[DFT (r2SCAN)] Fe2RuP (space group I-4, No. 82): maximum atomic magnetic moment μ_max = 2.80 μB, saturation magnetic polarisation J_s = 1.32 T, absolute spin polarisation at the Fermi level = 9 %, magnetic energy difference ΔE = E_other − E_FM (lowest-energy other order) = 60 meV per magnetic atom
[r2SCAN+U+rVV10 fit to orders, Monte Carlo] K3Fe2Cl9 (space group C2), transition: Néel: Néel temperature from energy mapping = 112 K
[DFT (PBE)] Ce3Te (space group Pm-3m, No. 221): calculated density = 8.57 g/cc, signed distance to the hull of all other phases (positive above) = 75 meV atom⁻¹, energy of cohesion = 4.50 eV per atom, DOS(E_F) = 2.11 per eV per atom
[DFT (r2SCAN)] WMnB2 (space group I41md, No. 109): volume per atom = 9.5 Å³ per atom